Calculations on a Zn atom (bonded to 4 O; 3.80 Å from the defect) at an O vacancy holding one H (charge -1; as H on metal; the missing O was bonded to 1 Ga and 2 Zn; nearest metals Ga at 1.7 Å, Zn at 1.9 Å, Zn at 2.1 Å, Ga at 3.2 Å and Ga at 3.6 Å) in InGaZnO4 in the amorphous phase with HSE06 on r2SCAN geometries (remark: such values missed their lab check; a learned potential made the glass; it may ionize in a larger cell; metals trap two of the electrons, and in HSE06 such forms are almost never as stable as charge +1) yield a quadrupole coupling C_Q of ⁶⁷Zn of -16.9 MHz.